Simulation summary

Q: What does r2SCAN+rVV10 give for Cu6InGe (Pmm2)?
A: The elastic shear modulus is 49 GPa and the Young's modulus E is 131 GPa.

Task: estimate the DFT (r2SCAN) result for Mg₂Ti₄O₉ (P3̄c1).
Answer: elastic shear modulus 86 GPa and Young's modulus E 225 GPa

Task: estimate the r2SCAN+U result for CuMnVO₄ (Cmcm).
Answer: elastic shear modulus 43 GPa and Young's modulus E 116 GPa

Task: estimate the r2SCAN+rVV10 result for LaBiSe (P4/nmm).
Answer: elastic shear modulus 41 GPa and Young's modulus E 101 GPa